1. ordered Sn$_{0.25}$Ge$_{0.5}$Si$_{0.25}$O$_{2}$ [C2/m]: DFT (PBEsol) length of lattice vector a 8.794 angstrom, b-axis length 5.870 angstrom, unit-cell edge length c 4.483 angstrom, volumetric mass density 6.029 g/cm3, mean nearest-neighbour distance 1.845 angstrom, lattice angle β of the conventional cell 90.98 degrees